PET-OMat-S (machine-learned potential) gives TlVCGe (R3m) an incompressibility of 45 GPa.
MEAM (force field) predicts that Mn3Fe8Co (R32) has an incompressibility of 170 GPa.